Q: What does r2SCAN give for a neutral Ge vacancy (site 1 of 8) in Ge2Si (Cm) (72-atom cell) (remark: doubtful: a label or description may not fit the structure that was computed)?
A: The avg. 1NN radial relaxation around the defect (+ outward, − inward) is -0.619 angstrom and the largest displacement magnitude among host-lattice atoms is 2.185 angstrom.

Task: estimate the r2SCAN+D3(BJ) result for the point defect Sn$_{As}$ in Ag1 As2 Rb5 (R-3m, #166) (1 in 8).
Answer: substitution energy E$_{sub}$ 1.51 eV